Calculated properties

reaction Ni(acac)2(g) + 8 O2(g) → Ni(s) + 10 CO2(g) + 7 H2(g), acac: acetylacetonate
functional: CCSD(T) with measured sublimation enthalpies
ΔrH(298 K): -32.69 eV

the reaction SiCl4* → SiCl3* + Cl* on Si-terminated IrSi(011) (axes b < a < c) precovered with 5.1 F per nm², 1.57 nm² cell
functional: RPBE//rev-vdW-DF2
remark: the barrier may be too high, as the path starts above the reactants' lowest state; the surface itself rearranges; the layer rearranges into a higher form than its reference, and a lower one may exist
transition-state energy referenced to the vapour-phase reactant: 3.02 eV
transition-state destabilisation relative to the clean surface, both energies referenced to the gas (positive = less stable): 1.64 eV

lone Pt atom on unsupported monolayer 1H-MoS2 with one S vacancy on the upper face, under 4% in-plane biaxial tension
functional: RPBE on r²SCAN+rVV10 geometries
remark: not checked against measurements
penetration barrier from above, relative to the landing site: 3.69 eV
ΔE‡ for upward passage through the sheet, relative to the landing site on the lower face: 1.13 eV

a shorted capacitor of polar (Pca21) Hf0.5Zr0.5O2 (001) between Ta-ended TaN(111) electrodes, 8 cation planes thick, ordered alloy, rock-salt TaN strained to fit the film, abrupt single-domain model, polarization counted from cubic fluorite, with 1/2 H added for each outermost cation at its top interface, polarized toward the top interface
functional: RPBE on r²SCAN+rVV10 geometries
remark: not checked against measurements; an electrode reconstructed; an electrode reconstructed in the reference capacitor
top-interface n-type SBH change from its stoichiometric value: -0.79 eV